{"formula": "(110)-oriented YPdAuIn surface", "sg": "F-43m, #216", "case": "film thickness 9.6 Å", "xc": "HSE06", "theoretical Eg [eV]": 0.00}
{"formula": "Ta5Al", "sg": "P2/m, #10", "xc": "PBEsol", "theoretical Eg [eV]": 0.00}